* Ba2ZrO4(001) (I4/mmm) on top of Mg2NF(001) (I41/amd), fit 2: r²SCAN+rVV10 with HSE06 band edges valence offset (film less substrate) -1.90 eV, conduction offset (film less substrate) -0.965 eV
* RbSmSe2(10-14) (R-3m) on top of GaN(110) (F-43m): r²SCAN+rVV10 with HSE06 band edges (remark: 4f levels left out) valence offset (film less substrate) 0.189 eV, conduction offset (film less substrate) -0.303 eV
* ZnAl2O4(111) (Fd-3m) on top of Nb2O5(100) (C2/c): r²SCAN+rVV10 with HSE06 band edges valence offset (film less substrate) 0.269 eV, conduction offset (film less substrate) 2.20 eV
* MoS2(0001) (P63/mmc) on top of YCrO3(110) (Pnma): r²SCAN+rVV10 with HSE06 band edges valence offset (film less substrate) 0.500 eV, conduction offset (film less substrate) -2.49 eV
* MgCN2(01-12) (R-3m) on top of MoSe2(0001) (P63/mmc): r²SCAN+rVV10 with HSE06 band edges valence offset (film less substrate) -0.789 eV, conduction offset (film less substrate) 2.84 eV
* Pbcm TlF(100) on P42/mnm TiO2(100): r²SCAN+rVV10 with HSE06 band edges valence offset (film less substrate) 2.16 eV, conduction offset (film less substrate) 2.28 eV
* InSbS3(001) (Pnma) on top of InGaSb2(100) (P-4m2) [zincblende (110)]: r²SCAN+rVV10 with HSE06 band edges valence offset (film less substrate) -1.81 eV, conduction offset (film less substrate) 0.226 eV
* ScAlO3(110) (Pnma) on top of SrSi6N8(100) (Imm2): r²SCAN+rVV10 with HSE06 band edges valence offset (film less substrate) -1.39 eV, conduction offset (film less substrate) 0.709 eV